Computed values

trigonal Ga5InP6 (No. 156) (shear strain of +1.8% between the [1-100] and [11-20] directions) was studied in GFN1-xTB (tight binding), where its energy relative to the unstrained cell equals 0.798 meV/atom and its shear stress equals 0.648 GPa.
Tl4AsF (R-3m) was studied in DFT-PBEsol, where its volume equals 26 Å³/atom.